DFT results

When In substituting for Ag in AgGa2Se4 in P-42m (1 in 4) is calculated with SevenNet-l3i5 (machine-learned potential), the substitution energy is -2.07 eV.